- a-InGaZnO (In:Ga:Zn = 2:1:3), Zn atom (bonded to 4 O; 3.90 Å from the defect) at an O vacancy holding one H (charge +1; as H on metal; the missing O was bonded to 2 In and 2 Zn; nearest metals Zn at 1.8 Å, In at 2.0 Å, In at 2.5 Å, Zn at 2.7 Å and In at 3.5 Å): LAK on r2SCAN geometries (remark: such values missed their lab check; a learned potential made the glass) C_Q(⁶⁷Zn) -19.4 MHz
- bare In0.5Ga0.5As(110), surface Ga atom (bonded to 3 As, and to O of the adsorbate; 0.5 Å below the adsorbate-free surface's top heavy atom) beside intact adsorbed O3, coverage 0.69 per nm²: HSE06 ΔSCF on r2SCAN+rVV10 geometries (remark: its lab check passed, but had no case like this; the alloy is an ordered stand-in; its calibration, in a metal, may not carry over; at best metastable, as a reacted form is lower) Ga 2p3/2 binding energy (referenced to the vacuum level of the adsorbate-free surface, calibrated to one measured line) 1121.30 eV
- ZnInGaO4 (space group R3m), rhenium incorporated on the indium sublattice, ordered approximant, 1e20 defects/cc, each with charge +1 and 3 unpaired e⁻, excl. free-carrier scattering, directional avg.: PBEsol (partly with r2SCAN force constants) + T-matrix and Boltzmann transport (remark: the same calculation in r2SCAN missed its lab check on dopants that give free carriers; the defect's scattering is probably a little low; leaves out scattering by the defect's spin or reorientation; the real, disordered material conducts heat much less well) lattice thermal conductivity at 300 K with defect scattering from force-constant changes only 21.3 W/mK
- zincblende SiC, vanadium interstitial, lowest-energy state along the hop path: r²SCAN (remark: a rival form or path lies close; not checked against measurements) lowest eigenvalue of the elastic dipole tensor in charge state +2, with the Fermi level at the VBM (positive for lattice expansion) 17.5 eV, intermediate principal value of the elastic dipole tensor (positive = expansive) for charge state +2, Fermi level at the VBM 21.7 eV, largest elastic dipole eigenvalue at charge +2, Fermi energy at the valence-band maximum (positive if the lattice expands) 21.7 eV
- Ga2Te3/Ga2Te3 bilayer with α-In2Se3-type layers, octahedral sides outward and stacking sequence AcBbA BcCaB, stacking notation starts at the bottom, capitals mark anions: rev-vdW-DF2 with spin-orbit coupling (remark: not checked against measurements; rough, as the gap is nearly or fully closed; a layer's own planes slip at some shifts, so it may keep its form only by symmetry) valence-band maximum (VBM) at Γ vs. vacuum above the slab -5.153 eV, projected weight of the highest-energy valence band state on layer 1 from the bottom 25 %, projected weight of the highest-energy valence band state on layer 2 from the bottom 75 %, CBM energy at the M point referenced to the top-surface vacuum level -5.124 eV, layer 1 contribution to the CBM (layers counted from the bottom) 75 %, layer 2 contribution to the CBM (layers counted from the bottom) 25 %
- surface reaction Si3H8* → SiH3SiHSiH3* + H* over CoSi(100) (Co/Si termination) at an iPr-amd coverage of 1.3 per nm², 1.56 nm² cell, iPr-amd: N,N'-diisopropylacetamidinate: RPBE//rev-vdW-DF2 (remark: the clean surface's cell may differ in width; the clean surface's value is doubtful) difference in gas-referenced transition-state energy between the covered and clean surfaces (covered − clean) 0.99 eV
- amorphous InGaO_x (In/Ga = 1/1), In atom (bonded to 6 O; 3.57 Å from the defect) at interstitial H (charge +1; as a hydroxyl; nearest metals Ga at 2.3 Å, Ga at 2.4 Å, Ga at 2.7 Å, Ga at 2.8 Å and In at 2.9 Å): HSE06 on r2SCAN geometries (remark: such values missed their lab check, which had only other elements; a learned potential made the glass) quadrupole coupling constant C_Q of ¹¹⁵In 145 MHz
- amorphous Ga2O3, O atom (bonded to 3 Ga; 3.06 Å from the defect) at an O vacancy (charge 0; the missing O was bonded to 3 Ga; nearest metals Ga at 1.6 Å, Ga at 1.8 Å, Ga at 2.1 Å, Ga at 3.1 Å and Ga at 3.3 Å): r²SCAN (remark: not checked against measurements; a learned potential made the glass; with the core hole its sign may differ) initial-state contribution to the O 1s binding energy shift from the average over O atoms in the defect-free film -0.85 eV, initial-state oxygen 1s core-electron binding energy minus that of the same atom without the defect -0.24 eV
- Ni3Al (space group Pm-3m), L12-ordered, fully relaxed [110] tensile test: GGA-PBEsol lateral strain ε_lat normal to the plane containing the load axis and [001] at 1% longitudinal tensile strain 0.1 %, lateral strain ε_lat normal to the plane containing the load axis and [001] at 2.5% longitudinal tensile strain 0.3 %, lateral strain ε_lat normal to the plane containing the load axis and [001] at 5% longitudinal tensile strain 0.7 %, lateral strain ε_lat normal to the plane containing the load axis and [001] at 6.2% longitudinal tensile strain 1.1 %, lateral strain ε_lat normal to the plane containing the load axis and [001] at 7.5% longitudinal tensile strain 1.4 %, lateral strain ε_lat normal to the plane containing the load axis and [001] at 10% longitudinal tensile strain 2.3 %
- thermal ALD of Ir on Ir(111) using Ir(CH2CHCH2)3 and N2O, doses: 10 Pa for 2 s then 100 Pa for 10 s, with 5 s purges: a mean-field microkinetic model on rev-vdW-DF2 (worse than guessing on published processes) (remark: this model missed its lab check; the precursor already loosens a ligand as it lands; the model has no sink for the precursor's carbon, so any that stays limits growth; etching; that may be false, as this functional puts deposition too far uphill; the outcome rests on a by-product's vapour pressure, which is very unsure; etching may be this functional's error) net areal density of Ir atoms added per cycle at 400 °C -0.50 atoms/nm²
- bare buckled-dimer Ge(100)-p(2×2) surface, band of the C-H stretch of CH3 bonded to N (the lower in wavenumber of 2 such; one mode per cell) at the reacting site after the step SiMe3(NMe2) → SiMe3* + NMe2*, 1.3 nm² per periodic cell: r2SCAN+rVV10 (remark: the product may have lower forms) harm. freq. 2903 cm⁻¹, anharmonic wavenumber estimated from a Morse potential 2772 cm⁻¹, harmonic freq. (deuterated, H → D) 2094 cm⁻¹
- the reaction Rh(acac)(cod)* → Rh(acac)* + cod* on Rh(211) precovered with 7.9 O per nm², 1.78 nm² cell, acac: acetylacetonate, cod: 1,5-cyclooctadiene: rev-vdW-DF2 (remark: this method missed its lab check on clean surfaces' barriers; the surface itself rearranges; any barrier to entering the layer is left out; DFT didn't follow the whole path) transition-state level on the energy profile, with the gas-phase reactant as zero -0.28 eV
- SiH4_ad on the Si termination of tetragonal MoSi2(112) already bearing F adatoms at an areal density of 16.9 nm⁻², slab cell with a surface area of 1.24 nm²: optB88-vdW//rev-vdW-DF2 (remark: the same calculation in rev-vdW-DF2 missed its lab check on clean surfaces; the surface itself rearranges; the layer has a lower arrangement that the search missed; may include a further rebuilding of the surface) adsorption energy ΔE_ads (exothermic negative) -0.32 eV, shift in adsorption energy vs. the clean surface (positive if weaker) -0.05 eV
- Ga-doped monoclinic Hf0.25Zr0.75O2 (P21/c) with Ga on 6.25% of cation sites and charge-compensating vacancies on 1.56% of O sites, fully relaxed Zr23Hf7Ga2O63 supercell, one special quasi-random structure: HSE (remark: not checked against measurements) calculated Eg (counting any defect levels) 5.36 eV
- bixbyite In2O3 (space group Ia-3), Zn on In's site next to interstitial F, charge -1, spin 1/2, on the In site with 6 O at a mean 2.18 Å, about C1 symmetry, nucleus: F with 2 In at 2.13 to 2.15 Å and 1 O at 2.34 Å, part of the defect, 2.34 Å from the atom with the most spin: r2SCAN on HSE06 geometries net spin within the atom's Voronoi cell 0.058 electrons
- a-InGaZnO (In:Ga:Zn = 1:1:2), O atom (bonded to 4 Zn; 3.65 Å from the defect) at an O vacancy (charge +2; the missing O was bonded to 4 Zn; nearest metals Zn at 1.9 Å, Zn at 2.2 Å, Zn at 2.4 Å, Zn at 2.7 Å and Zn at 2.9 Å): HSE06 on r2SCAN geometries (remark: such values missed their lab check; a learned potential made the glass) ¹⁷O QCC (C_Q) 2.83 MHz
- amorphous In-Ga oxide (In:Ga = 2:1), Ga atom (neighbours O at 1.86, 1.88, 1.91, 1.96 and 2.04 Å; nearest metal In at 2.99 Å; 1.99 Å from the defect) at an O vacancy (charge +2; the missing O was bonded to 2 In and 1 Ga; nearest metals Ga at 2.0 Å, In at 2.0 Å, In at 2.5 Å, In at 3.4 Å and In at 3.4 Å): LAK on r2SCAN geometries (remark: such values missed their lab check; a learned potential made the glass) C_Q(⁷¹Ga) -16.4 MHz, η (EFG) 0.54
- dissociation of adsorbed CO2 into CO* and O* on the Al/Co-terminated (110) surface of CoAl at a CO precoverage of 6.6 nm⁻², slab cell with a surface area of 0.91 nm²: RPBE//rev-vdW-DF2 (remark: the layer rearranges into a higher form than its reference, and a lower one may exist; the reactant is unbound in this method, so this means little) energy barrier for the surface reaction from the adsorbed initial state 0.25 eV
- ScAl (space group Pm-3m), molybdenum diffusing by the vacancy mechanism, starting from Mo_Sc + V_Sc, lowest-energy pair with Mo moved to the Al site: r²SCAN (remark: not checked against measurements; the whole cell distorts, so it may depend on the cell's size; activation energies built on it missed their lab check) migration barrier in all three dimensions 2.03 eV, highest transition-state energy among the impurity hops, referenced to the ground-state impurity–vacancy complex 2.03 eV
- a-InGaZnO (In:Ga:Zn = 3:1:1), O atom (bonded to 2 In, 1 Ga and 1 Zn; 2.74 Å from the defect) at an O vacancy holding two H (charge 0; as two H on metals; the missing O was bonded to 3 In and 1 Zn; nearest metals In at 2.1 Å, In at 2.1 Å, Zn at 2.3 Å, In at 2.5 Å and Zn at 2.9 Å): HSE06 on r2SCAN geometries (remark: such values missed their lab check; a learned potential made the glass) ¹⁷O QCC (C_Q) -2.33 MHz
- SiO2 on Si(001) (model 3), Si dangling bond (backed by three Si, a centre of the Pb family) with added O near the interface, 0.9 Å into the Si from interface 1: HSE (remark: one site in one model; one charge is only metastable; a lower structure may be missing; the passivant also bonds to other atoms; includes a wider rearrangement of the stack; its rebonding leaves an atom further out short of a bond; this method missed its lab check) ε(0/-1) − E_VBM, Si 1.14 eV
- magnesium and hafnium co-doped zinc blende Al0.75Sc0.25N, 8.33 at.% Mg and 8.33 at.% Hf on the cation sublattice, fully relaxed Al28Sc12Hf4Mg4N48 supercell, one special quasi-random structure: HSE06 on r2SCAN+rVV10 geometries (remark: this method missed its lab check) calculated Eg (counting any defect levels) 3.28 eV
- polar orthorhombic Hf0.5Zr0.5O2 (space group Pca2_1) with 6.25% of the cations replaced by Al and 3.12% of the anions replaced by F, zero pressure, single Hf15Zr15Al2O62F2 SQS realization, lowest switching path found with all atoms free to move independently, 32 f.u.: r2SCAN+rVV10 transition-state volume per cation 33.47 Å^3, calculated Eg (at the transition state) 4.48 eV
- S-for-Mo substitution at the coincidence interface of TiN(001) on tetragonal MoSi2(110), area per solute 1.06 nm², supercell with 6:12 surface cells, rotation angle 1.7°, in-plane strains in TiN of 2.7% and -3.8%: RPBE (remark: the same calculation in r2SCAN missed its lab check; an idealized interface, with no sites tried inside the TiN) solute-induced change in the work of separation per solute atom in the Rice-Wang model, solute on the MoSi2 side after fracture (negative = embrittling) -1.85 eV
- 4H-SiC slab with SiO2-covered polar surfaces, O atom (bonded to 2 Si at 1.62 to 1.65 Å with an angle of 122°; 2.3 Å from the defect's centre; 3.0 Å into the amorphous SiO2 from the interface at the Si face (0001) of 4H-SiC) at a Si dangling bond (backed by three O) with added Cl (charge 0; 5.0 Å into the amorphous SiO2 from the interface at the Si face (0001) of 4H-SiC) in a stack: r2SCAN ΔSCF on HSE06 geometries (remark: atoms' shifts narrowly missed their lab check; one small model of the interface) EB − ⟨EB⟩ for O 1s (average taken inside the amorphous SiO2 without the defect) 0.03 eV
- pristine anatase TiO2(101), ordered monolayer of C6H6O (R-OH → RO* + H*, R = phenyl, H* on a surface anion), packing density 3.45 molecules/nm², 2 per supercell: optB88-vdW on rev-vdW-DF2 geometries (remark: this kind of calculation missed its lab check; such changes were mostly too negative) vacuum level shift ΔE_vac on coating, excluding band bending -1.17 eV
- TiN(001)/monoclinic HfO2(010)/TiN(001) capacitor with excess oxygen (7.5 atoms/nm²), N atom (bonded to 1 N at 1.40 Å and 3 Ti at 2.01 to 2.07 Å; 2.6 Å from the defect's centre; in the electrode's outer plane) at interstitial O (0.3 Å into the electrode from the electrode's outer plane) in a stack: PBEsol ΔSCF on r2SCAN geometries (remark: atoms' shifts narrowly missed their lab check; one small model of the interface; includes a wider rearrangement of the stack; atoms move off their sites) N 1s XPS peak position in binding energy (EF = 0, calibrated to one measured peak) 397.69 eV, shift in the nitrogen 1s binding energy from its average in the interior of the electrode in the structure without the defect 0.40 eV, initial-state component of the N 1s binding-energy shift, referenced to the average peak position inside the electrode in the defect-free structure 0.03 eV, total minus initial-state N 1s core-level shift, both measured from the mean line inside the electrode in the defect-free model 0.37 eV
- dmap adsorbed on Al/Cu-terminated θ-CuAl2(101), dmap: 1-dimethylamino-2-propoxide: r2SCAN+rVV10//rev-vdW-DF2 (remark: the same calculation in rev-vdW-DF2 missed its lab check) formation energy relative to CH4(g), H2O(g), NH3(g) and H2(g) 2.83 eV
- gas-phase dissociative electron attachment e⁻ + Nb(O)H(OiPr)2 → NbO(OiPr)2⁻ + H: r2SCAN-D4//ωB97X-D3(BJ) (remark: not checked against measurements) thermochemical threshold Eth(0 K) 2.40 eV
- F-decorated O vacancy near the interface of amorphous La2O3 on amorphous SiO2, a-La2O3 side of interface 1, d = 2.4 Å: r²SCAN (remark: one site in one model; the glass itself may hold the carrier; the same calculation in HSE06 missed its lab check) thermodynamic transition level ε(+1/0) relative to the valence band maximum of amorphous La2O3 3.32 eV
- gas-phase protolytic ligand exchange between RuF5 and HN(CH3)2 forming Ru(N(CH3)2)F4 and HF: ωB97X-D3(BJ) distance between the newly bonded Ru and N atoms in the first product 1.77 Å, BO_Mayer(Ru–N) of the new bond in product 1 1.42, Hirshfeld partial charge on the Ru atom of the first product 0.84 e, r(H–F) for the bond formed in the second product 0.93 Å, Mayer's bond order for the new hydrogen-fluorine bond in the second-listed product 0.97
- La,Mo-codoped polar orthorhombic ZrO2 (Pca2₁) with 12.5% La and 6.25% Mo on the cation sites, fully relaxed Zr26La4Mo2O64 supercell, one special quasi-random structure: HSE06 on r2SCAN+rVV10 geometries (remark: not checked against measurements) calculated Eg (counting any defect levels) 3.21 eV